quartz (SiO2) in P3221, phosphorus substitutional on oxygen (PO), charge +1, spin 1, about C1 symmetry, nucleus: O with 2 Si at 1.59 to 1.62 Å, 3.09 Å from the atom with the most spin by DD-PBE0 on HSE06 geometries (remark: the ground state is unsure) -> ¹⁷O Fermi contact term -3.90 MHz, A_dip(¹⁷O) (A∥ = A_iso + 2A_dip) -2.63 MHz, ¹⁷O quadrupole coupling constant -5.47 MHz, spin density integrated over the atom's Voronoi cell 0.033 electrons
corundum (Al2O3), yttrium substitutional on aluminum (YAl), charge +1, spin 1/2, about C1 symmetry, nucleus: O with 3 Al at 1.86 to 1.95 Å and 1 Y at 2.14 Å, 2.25 Å from the atom with the most spin by r²SCAN on HSE06 geometries (remark: in a test radical the isotropic part was over 25% off the all-electron value) -> ¹⁷O Fermi contact term -47.0 MHz, A_dip(¹⁷O) (A∥ = A_iso + 2A_dip) -34.4 MHz
monoclinic HfO2 in P21/c, As on Hf's site, charge 0, spin 1/2, about C1 symmetry, nucleus: O with 1 As at 1.80 Å and 2 Hf at 2.16 to 2.21 Å, 1.8 Å from the atom with the most spin by hybrid DFT (HSE06) (remark: this charge is never the stable one) -> ¹⁷O Fermi contact term -43.9 MHz, A_dip(¹⁷O) (A∥ = A_iso + 2A_dip) -17.0 MHz, ¹⁷O quadrupole coupling constant -7.25 MHz, electric field gradient asymmetry parameter 0.27, spin density integrated over the atom's Voronoi cell 0.098 electrons, integrated s spin density inside the atomic PAW sphere 0.006 electrons